KFe4(PO4)3 (P21/c) by r2SCAN+U -> V_zz(K) 2.13 ×10²¹ V/m², asymmetry parameter η of the K EFG tensor 0.62, magnitude of C_Q(K) 3.10 MHz, highest nuclear quadrupole resonance frequency of potassium 1.65 MHz
Rb2Sb2OF10 (P21/c) by r2SCAN -> V_zz(O) 13.1 ×10²¹ V/m², asymmetry parameter η of the O EFG tensor 0.61, magnitude of C_Q(O) 8.08 MHz, highest nuclear quadrupole resonance frequency of oxygen 2.28 MHz
Ba2MgIn6 (P-3m1) by r2SCAN -> V_zz(Ba) 0.83 ×10²¹ V/m², asymmetry parameter η of the Ba EFG tensor 0.00, magnitude of C_Q(Ba) 4.71 MHz, highest nuclear quadrupole resonance frequency of barium 2.36 MHz, V_zz(Mg) -0.30 ×10²¹ V/m², asymmetry parameter η of the Mg EFG tensor 0.00
Ti6NS2 (C2/m) by r2SCAN -> V_zz(N) 1.05 ×10²¹ V/m², asymmetry parameter η of the N EFG tensor 0.94, magnitude of C_Q(N) 0.519 MHz, highest nuclear quadrupole resonance frequency of nitrogen 0.511 MHz, V_zz(S) -2.62 ×10²¹ V/m², asymmetry parameter η of the S EFG tensor 0.12
MgMn4GaC2 (P-6m2) by r2SCAN -> V_zz(Mg) -1.02 ×10²¹ V/m², asymmetry parameter η of the Mg EFG tensor 0.00, magnitude of C_Q(Mg) 4.93 MHz, highest nuclear quadrupole resonance frequency of magnesium 1.48 MHz, V_zz(Ga) -9.90 ×10²¹ V/m², asymmetry parameter η of the Ga EFG tensor 0.00
Sr(OH)Cl·4H2O (P-1) by r2SCAN+rVV10 -> V_zz(Sr) 4.44 ×10²¹ V/m², asymmetry parameter η of the Sr EFG tensor 0.58, magnitude of C_Q(Sr) 32.8 MHz, highest nuclear quadrupole resonance frequency of strontium 5.31 MHz, V_zz(Cl) 1.20 ×10²¹ V/m², asymmetry parameter η of the Cl EFG tensor 0.15
Ni5Cu2Zn2 (P-1) by r2SCAN -> V_zz(Cu) 1.63 ×10²¹ V/m², asymmetry parameter η of the Cu EFG tensor 0.52, magnitude of C_Q(Cu) 8.67 MHz, highest nuclear quadrupole resonance frequency of copper 4.53 MHz, V_zz(Zn) -1.49 ×10²¹ V/m², asymmetry parameter η of the Zn EFG tensor 0.17
Na11Li5Ba14N6 (F-43m) by r2SCAN -> V_zz(N) -0.63 ×10²¹ V/m², asymmetry parameter η of the N EFG tensor 0.06, magnitude of C_Q(N) 0.312 MHz, highest nuclear quadrupole resonance frequency of nitrogen 0.239 MHz
CaPbAc2O6 (P21/c) by r2SCAN -> V_zz(Ac) -28.8 ×10²¹ V/m², asymmetry parameter η of the Ac EFG tensor 0.32
Y2BiH3 (C2/m) by r2SCAN -> V_zz(Bi) 11.7 ×10²¹ V/m², asymmetry parameter η of the Bi EFG tensor 0.33, magnitude of C_Q(Bi) 119 MHz, highest nuclear quadrupole resonance frequency of bismuth 19.7 MHz
BaPdUO6 (P-31c) by r2SCAN -> V_zz(O) 11.3 ×10²¹ V/m², asymmetry parameter η of the O EFG tensor 0.22, magnitude of C_Q(O) 6.98 MHz, highest nuclear quadrupole resonance frequency of oxygen 2.07 MHz
BaMg4Sn8 (I4/mmm) by r2SCAN -> V_zz(Ba) 0.50 ×10²¹ V/m², asymmetry parameter η of the Ba EFG tensor 0.00, magnitude of C_Q(Ba) 2.84 MHz, highest nuclear quadrupole resonance frequency of barium 1.42 MHz, V_zz(Mg) -0.27 ×10²¹ V/m², asymmetry parameter η of the Mg EFG tensor 0.77
ScRh4 (I4/m) by r2SCAN -> V_zz(Sc) 0.39 ×10²¹ V/m², asymmetry parameter η of the Sc EFG tensor 0.00, magnitude of C_Q(Sc) 2.10 MHz, highest nuclear quadrupole resonance frequency of scandium 0.449 MHz, V_zz(Rh) 2.26 ×10²¹ V/m², asymmetry parameter η of the Rh EFG tensor 0.62
Dy2SiO4Se (Pbcm) by r2SCAN -> V_zz(Si) 2.34 ×10²¹ V/m², asymmetry parameter η of the Si EFG tensor 0.14, V_zz(Se) 4.43 ×10²¹ V/m², asymmetry parameter η of the Se EFG tensor 0.84
orthorhombic Sr2Si (Pnma) by r2SCAN -> V_zz(Si) 0.37 ×10²¹ V/m², asymmetry parameter η of the Si EFG tensor 0.26
FeClF6 (P21) by r2SCAN+U+rVV10 -> V_zz(Fe) -0.70 ×10²¹ V/m², asymmetry parameter η of the Fe EFG tensor 0.57, V_zz(Cl) -75.8 ×10²¹ V/m², asymmetry parameter η of the Cl EFG tensor 0.12, magnitude of C_Q(Cl) 150 MHz, highest nuclear quadrupole resonance frequency of chlorine 75.0 MHz
Ca6Bi2AsP (P21/c) by r2SCAN+rVV10 -> V_zz(Bi) -11.2 ×10²¹ V/m², asymmetry parameter η of the Bi EFG tensor 0.19, magnitude of C_Q(Bi) 115 MHz, highest nuclear quadrupole resonance frequency of bismuth 19.0 MHz, V_zz(As) -3.39 ×10²¹ V/m², asymmetry parameter η of the As EFG tensor 0.94
Ag6MnF12 (R-3) by r2SCAN+U -> V_zz(Ag) 2.48 ×10²¹ V/m², asymmetry parameter η of the Ag EFG tensor 0.44, V_zz(Mn) 0.20 ×10²¹ V/m², asymmetry parameter η of the Mn EFG tensor 0.00, magnitude of C_Q(Mn) 1.61 MHz, highest nuclear quadrupole resonance frequency of manganese 0.482 MHz
Sc6InAl3 (P21/m) by r2SCAN -> V_zz(In) -1.80 ×10²¹ V/m², asymmetry parameter η of the In EFG tensor 0.19, magnitude of C_Q(In) 33.7 MHz, highest nuclear quadrupole resonance frequency of indium 5.60 MHz
RbYS2 (R-3m) by r2SCAN+rVV10 -> V_zz(S) -0.135 ×10²¹ V/m², asymmetry parameter η of the S EFG tensor 0.00, magnitude of C_Q(S) 0.227 MHz, highest nuclear quadrupole resonance frequency of sulfur 0.113 MHz
Ca3ZnO4 (Pmn21) by r2SCAN -> V_zz(Zn) 2.84 ×10²¹ V/m², asymmetry parameter η of the Zn EFG tensor 0.34, magnitude of C_Q(Zn) 8.38 MHz, highest nuclear quadrupole resonance frequency of zinc 2.46 MHz
KEu2MoO6 (C2/m) by r2SCAN -> V_zz(K) 1.84 ×10²¹ V/m², asymmetry parameter η of the K EFG tensor 0.54, magnitude of C_Q(K) 2.68 MHz, highest nuclear quadrupole resonance frequency of potassium 1.40 MHz, V_zz(Mo) 13.6 ×10²¹ V/m², asymmetry parameter η of the Mo EFG tensor 0.06
Sr2Rh4Sn3Sb (P-4m2) by r2SCAN -> V_zz(Sr) 1.17 ×10²¹ V/m², asymmetry parameter η of the Sr EFG tensor 0.74, magnitude of C_Q(Sr) 8.61 MHz, highest nuclear quadrupole resonance frequency of strontium 1.37 MHz, V_zz(Sb) -14.7 ×10²¹ V/m², asymmetry parameter η of the Sb EFG tensor 0.00
Fe2Ni9Rh (P4/mmm) by r2SCAN -> V_zz(Fe) -0.89 ×10²¹ V/m², asymmetry parameter η of the Fe EFG tensor 0.00, V_zz(Rh) -1.15 ×10²¹ V/m², asymmetry parameter η of the Rh EFG tensor 0.00
C3H10HgI3N (P21/c) by r2SCAN+rVV10 -> V_zz(N) -1.32 ×10²¹ V/m², asymmetry parameter η of the N EFG tensor 0.13, magnitude of C_Q(N) 0.652 MHz, highest nuclear quadrupole resonance frequency of nitrogen 0.510 MHz
La2Ni4InGe3 (P-4m2) by r2SCAN -> V_zz(La) 5.90 ×10²¹ V/m², asymmetry parameter η of the La EFG tensor 0.52, magnitude of C_Q(La) 29.4 MHz, highest nuclear quadrupole resonance frequency of lanthanum 6.12 MHz, V_zz(In) -10.3 ×10²¹ V/m², asymmetry parameter η of the In EFG tensor 0.00
Ca2GaRhO5 (Cmc21) by r2SCAN -> V_zz(Ga) -6.05 ×10²¹ V/m², asymmetry parameter η of the Ga EFG tensor 0.83, magnitude of C_Q(Ga) 25.0 MHz, highest nuclear quadrupole resonance frequency of gallium 13.8 MHz, V_zz(Rh) -2.36 ×10²¹ V/m², asymmetry parameter η of the Rh EFG tensor 0.17
Pd8PtIn2 (C2/m) by r2SCAN -> V_zz(In) 4.35 ×10²¹ V/m², asymmetry parameter η of the In EFG tensor 0.98, magnitude of C_Q(In) 81.3 MHz, highest nuclear quadrupole resonance frequency of indium 12.4 MHz
La2RhAgAu (P21/m) by r2SCAN -> V_zz(Rh) -13.3 ×10²¹ V/m², asymmetry parameter η of the Rh EFG tensor 0.91, V_zz(Ag) -3.76 ×10²¹ V/m², asymmetry parameter η of the Ag EFG tensor 0.07
BaPd2In9 (P6/mmm) by r2SCAN -> V_zz(Ba) 0.67 ×10²¹ V/m², asymmetry parameter η of the Ba EFG tensor 0.00, magnitude of C_Q(Ba) 3.79 MHz, highest nuclear quadrupole resonance frequency of barium 1.90 MHz, V_zz(Pd) -0.48 ×10²¹ V/m², asymmetry parameter η of the Pd EFG tensor 0.00
MnCo5 (Cmmm) by r2SCAN -> V_zz(Mn) 0.13 ×10²¹ V/m², asymmetry parameter η of the Mn EFG tensor 0.64, magnitude of C_Q(Mn) 1.05 MHz, highest nuclear quadrupole resonance frequency of manganese 0.295 MHz
Ca2ScHfO6 (P21/c) by r2SCAN -> V_zz(Ca) -2.19 ×10²¹ V/m², asymmetry parameter η of the Ca EFG tensor 0.99, magnitude of C_Q(Ca) 2.17 MHz, highest nuclear quadrupole resonance frequency of calcium 0.415 MHz, V_zz(Sc) -0.99 ×10²¹ V/m², asymmetry parameter η of the Sc EFG tensor 0.91